{"compound": "antipolar o-ZrO2 (Pbca) with Ti substituted at 6.25% of the cation sites", "system": "polar-phase (001) in-plane lattice, ε_∥ = -3%, this phase in its lowest-energy epitaxial orientation, single quasirandom Zr30Ti2O64 supercell", "method": "r²SCAN+rVV10", "volume per cation [Å3]": 32.96, "mean of the two in-plane normal stresses (positive in tension) [GPa]": -2.9}
{"compound": "boron-doped wurtzite Al0.67Sc0.33N (8.33% of cation sites)", "system": "zero external stress, single Al28Sc16B4N48 SQS cell, lowest-lying free (unconstrained) switching path found, 48-f.u. cell", "method": "r²SCAN+rVV10", "V_TS per cation [Å3]": 22.68, "c/a at the transition state": 1.531, "calculated band gap (at the transition state) [eV]": 2.83}
{"compound": "antipolar orthorhombic (Pbca) HfO2 doped with 6.25 cat.% Ni, charge-compensated by oxygen vacancies on 3.12% of the O sites", "system": "fully relaxed, single Hf30Ni2O62 SQS", "method": "r²SCAN+rVV10", "volume per cation [Å3]": 32.80, "total magnetic moment of the cell (spin only, ferromagnetic initialization) [Bohr magnetons]": 4}
{"compound": "polar orthorhombic (Pca21) Hf0.5Zr0.5O2 with Sc on 6.25% of the cation sites and compensating vacancies on 1.56% of the O sites", "system": "(001) film at +1% biaxial strain, one quasi-random Hf15Zr15Sc2O63 cell", "method": "r²SCAN+rVV10", "volume per cation [Å3]": 33.97, "average anion off-centering along the polar direction, relative to the fluorite sites [Å]": 0.264, "mean of the two in-plane normal stresses (positive in tension) [GPa]": 4.4}
{"compound": "scandium-doped wurtzite AlN (50% of cation sites)", "system": "(0001) film, +1% epitaxial strain, one Al24Sc24N48 SQS supercell", "method": "r²SCAN+rVV10", "volume per cation [Å3]": 23.81, "c/a axial ratio": 1.377, "u_avg (wurtzite internal parameter)": 0.4336, "mean of the two in-plane normal stresses (positive in tension) [GPa]": 1.3}
{"compound": "antipolar orthorhombic (Pbca) ZrO2 with Al on 6.25% of the cation sites and compensating vacancies on 1.56% of the O sites", "system": "clamped to the polar phase's (111) plane at -2% biaxial strain, in its own lowest orientation, one quasi-random Zr30Al2O63 cell", "method": "r²SCAN+rVV10", "volume per cation [Å3]": 32.82, "mean of the two in-plane normal stresses (positive in tension) [GPa]": -5.4}
{"compound": "HfO2:Ce (Pca2₁, Ce on 3.12% of cation sites)", "system": "σ = 0, Hf31CeO64 SQS (one configuration), homogeneous P reversal through Pbcm, O anions traversing the metal planes", "method": "r²SCAN+rVV10", "V_TS per cation [Å3]": 32.52, "calculated band gap (at the transition state) [eV]": 2.47}
{"compound": "wurtzite Al0.75Sc0.25N with Ga on 16.7% of the cation sites", "system": "(0001) film at +2% biaxial strain, one quasi-random Al28Sc12Ga8N48 cell, uniform polarization reversal through the layered hexagonal structure", "method": "r²SCAN+rVV10", "V_TS per cation [Å3]": 20.92, "c/a at the transition state": 1.354, "calculated band gap (at the transition state) [eV]": 2.20}
{"compound": "Sb-substituted polar orthorhombic Hf0.5Zr0.5O2 with Sb on 12.5% of cation sites and 3.12% of the O sites vacant to compensate it", "system": "σ = 0, Hf14Zr14Sb4O62 SQS (one configuration), homogeneous P reversal through Pbcm, O anions traversing the metal planes", "method": "r²SCAN+rVV10", "V_TS per cation [Å3]": 33.52, "calculated band gap (at the transition state) [eV]": 2.64}
{"compound": "non-polar orthorhombic (Pbcn) HfO2 with Pb on 9.38% of the cation sites and compensating vacancies on 4.69% of the O sites", "system": "stress-free, one quasi-random Hf29Pb3O61 cell", "method": "r²SCAN+rVV10", "volume per cation [Å3]": 36.29}
{"compound": "lutetium and niobium co-doped Hf0.5Zr0.5O2, antipolar orthorhombic phase (Pbca), at 12.5% and 12.5% of cation sites, respectively", "system": "fully relaxed, single Hf12Zr12Lu4Nb4O64 SQS", "method": "r²SCAN+rVV10", "volume per cation [Å3]": 33.29}
{"compound": "o-HfO2 (Pca2₁, polar) with 3.12% of O sites vacant and uncompensated", "system": "(111) film at -2% biaxial strain, Hf32O62 cell, uniform polarization reversal with oxygen crossing the cation planes, through Pbcm", "method": "r²SCAN+rVV10", "V_TS per cation [Å3]": 31.49, "calculated band gap (at the transition state) [eV]": 2.14}